Q: What does r2SCAN+rVV10 with HSE06 band edges give for orthorhombic CsPbBr3 (010) covered by cubic Rb2S (110)?
A: The E_v(Rb2S) - E_v(CsPbBr3) is -0.186 eV and the E_c(Rb2S) - E_c(CsPbBr3) is 1.11 eV.

Task: estimate the HSE06 + spin-orbit coupling result for an In0.0625Ga0.9375As/Al0.5625Ga0.4375As heterostructure on GaAs(001).
Answer: E_c(Al0.5625Ga0.4375As) - E_c(In0.0625Ga0.9375As) 0.409 eV, E_v(In0.0625Ga0.9375As) - E_v(Al0.5625Ga0.4375As) 0.355 eV, calculated band gap E_g of In0.0625Ga0.9375As 1.19 eV and calculated band gap E_g of Al0.5625Ga0.4375As 1.96 eV

Q: What does r2SCAN+rVV10 give for a cubic NiAl (110)/tetragonal TaAs (001) junction?
A: The shortest distance across the interface is 2.49 Å and the contact potential is 0.609 eV.

Q: What does r2SCAN+rVV10 give for Fm-3m Pt(111) on R-3m Cs2O(0001) (remark: this method failed a lab check: work of separation)?
A: The work of separation (WoS) is 0.953 J/m2.

Task: estimate the r2SCAN+rVV10 result for a corundum-type Mg4Nb2O9 (0001)/tetragonal SnO (001) junction.
Answer: work of separation (WoS) 0.378 J/m2, shortest distance across the interface 3.01 Å and interface dipole potential step ΔV 0.400 eV

Task: estimate the r2SCAN+rVV10 result for an α-Ti3AlC2 (0001)/monoclinic Y2MoO6 (010) junction (remark: this method failed a lab check: work of separation).
Answer: work of separation (WoS) 3.85 J/m2

Q: What does r2SCAN+rVV10 with HSE06 band edges give for body-centered cubic W (110)/tetragonal Ba2ZnN2 (110) (remark: this method failed a lab check: a barrier's change between two metals on one substrate)?
A: The φ_Bn is -0.185 eV and the φ_Bp is 1.37 eV.

Task: estimate the r2SCAN+rVV10 with HSE06 band edges result for cubic Si (110) covered by orthorhombic Sb2S3 (100), coincidence cell 2.
Answer: E_v(Sb2S3) - E_v(Si) -0.940 eV and E_c(Sb2S3) - E_c(Si) -0.271 eV

Q: What does r2SCAN give for Sc4In2O (space group I4/mmm)?
A: The formation enthalpy is -1.26 eV/atom.

Task: estimate the r2SCAN+rVV10 with HSE06 band edges result for trigonal SiO2 (01-11) covered by monoclinic MgV2O6 (001).
Answer: E_v(MgV2O6) - E_v(SiO2) 0.431 eV and E_c(MgV2O6) - E_c(SiO2) -3.45 eV

Task: estimate the r2SCAN+rVV10 result for a tetragonal W2B (101)/rhombohedral GeTe (11-20) junction (remark: this method failed a lab check: work of separation).
Answer: work of separation (WoS) 2.73 J/m2

Q: What does r2SCAN+rVV10 give for a cubic AgCl (110)/rhombohedral SrUO4 (11-20) junction, coincidence cell 2?
A: The work of separation (WoS) is 0.964 J/m2, the shortest distance across the interface is 2.22 Å and the interface dipole potential step ΔV is 3.20 eV.

Task: estimate the r2SCAN+rVV10 result for a fcc Cu (110)/hexagonal AlN (11-20) junction.
Answer: shortest distance across the interface 2.00 Å and interface dipole potential step ΔV 0.354 eV

Q: What does r2SCAN give for ScTi4N5 (space group Immm)?
A: The total magnetic moment per atom is 0.00 μB/atom.

Q: What does r2SCAN+rVV10 give for a fcc Cu (100)/tetragonal Ga2AsP (001) [zincblende (100)] junction, coincidence cell 4?
A: The shortest distance across the interface is 2.32 Å and the interface dipole potential step ΔV is 0.0521 eV.

Task: estimate the r2SCAN+rVV10 with HSE06 band edges result for hexagonal MoSe2 (0001) covered by tetragonal Ba2ZnN2 (110).
Answer: E_v(Ba2ZnN2) - E_v(MoSe2) 0.662 eV and E_c(Ba2ZnN2) - E_c(MoSe2) 0.444 eV

Q: What does r2SCAN+rVV10 give for Pm-3m Ba3SnO(110) on Cc Cu2SnS3(010) (remark: this method failed a lab check: work of separation)?
A: The work of separation (WoS) is 1.59 J/m2.

Q: What does r2SCAN+rVV10 with HSE06 band edges give for face-centered cubic Pb (111)/tetragonal AuI (001) (remark: this method failed a lab check: a barrier's change between two metals on one substrate)?
A: The φ_Bn is 0.835 eV and the φ_Bp is 1.27 eV.

Q: What does r2SCAN+rVV10 give for a zircon-type ZrSiO4 (100)/cubic Tl2PtCl6 (111) junction?
A: The work of separation (WoS) is 0.536 J/m2, the shortest distance across the interface is 2.68 Å and the interface dipole potential step ΔV is 0.299 eV.

Q: What does r2SCAN+rVV10 give for a rhombohedral LiPb (11-20)/body-centered cubic W (100) junction, coincidence cell 4?
A: The work of separation (WoS) is 2.83 J/m2, the shortest distance across the interface is 2.80 Å and the contact potential is -0.567 eV.

Task: estimate the r2SCAN+rVV10 with HSE06 band edges result for tetragonal CuGaS2 (110) covered by cubic CdS (110).
Answer: E_v(CdS) - E_v(CuGaS2) -0.883 eV and E_c(CdS) - E_c(CuGaS2) -0.957 eV

Q: What does r2SCAN+rVV10 with HSE06 band edges give for body-centered cubic Li (100)/rhombohedral MgCN2 (01-12) (remark: this method failed a lab check: a barrier's change between two metals on one substrate)?
A: The φ_Bn is 1.41 eV and the φ_Bp is 3.61 eV.

Task: estimate the r2SCAN+rVV10 result for a hexagonal WSe2 (0001)/α-CaF2 (111) junction.
Answer: work of separation (WoS) 0.251 J/m2, shortest distance across the interface 3.18 Å and interface dipole potential step ΔV -0.00441 eV

Task: estimate the r2SCAN+rVV10 result for Fm-3m Th(111) on P63/mmc Pt2Si3(0001).
Answer: work of separation (WoS) 3.17 J/m2, shortest distance across the interface 2.83 Å and contact potential -0.516 eV

Q: What does r2SCAN+rVV10 with HSE06 band edges give for monoclinic As2Te3 (100) covered by cubic C (110), coincidence cell 2?
A: The E_v(C) - E_v(As2Te3) is -1.56 eV and the E_c(C) - E_c(As2Te3) is 3.08 eV.

Q: What does r2SCAN+rVV10 give for the NbN (100)/ML ZrS2 contact?
A: The work per unit area to rigidly separate the interface is 1.79 J/m2, the monolayer–substrate separation is 2.55 Å, the contact work function is 3.20 eV and the vacuum level shift on adding the 2D layer is 2.00 eV.

Task: estimate the r2SCAN result for the Li/InGaAs2 (110) metal-semiconductor junction.
Answer: interface energy -3.18 J/m2

Q: What does r2SCAN+rVV10 with HSE06 band edges give for the NbSe2/ML α-In2Se3 (octahedral In down) contact (remark: this method failed a lab check: a barrier's change between two contacts, against spectra)?
A: The φ_Bn is 0.377 eV and the φ_Bp is 1.16 eV.

Task: estimate the HSE06 + spin-orbit coupling result for Al0.375Ga0.625As/GaAs on GaAs(001).
Answer: E_c(GaAs) - E_c(Al0.375Ga0.625As) -0.292 eV, E_v(Al0.375Ga0.625As) - E_v(GaAs) -0.216 eV, calculated band gap E_g of Al0.375Ga0.625As 1.81 eV and calculated band gap E_g of GaAs 1.30 eV

Q: What does r2SCAN+rVV10 give for Cmcm InBr(010) on Fm-3m CaS(100)?
A: The work of separation (WoS) is 0.334 J/m2, the shortest distance across the interface is 3.16 Å and the interface dipole potential step ΔV is 0.166 eV.

Q: What does r2SCAN+rVV10 with HSE06 band edges give for hexagonal MoTe2 (0001) covered by trigonal Ge2Sb2Te5 (0001)?
A: The E_v(Ge2Sb2Te5) - E_v(MoTe2) is 0.637 eV and the E_c(Ge2Sb2Te5) - E_c(MoTe2) is -0.239 eV.

Task: estimate the r2SCAN+rVV10 with HSE06 band edges result for a PtSeS/HgI2 heterobilayer (remark: this method failed a lab check: barrier for holes).
Answer: E_v(HgI2) - E_v(PtSeS) 0.223 eV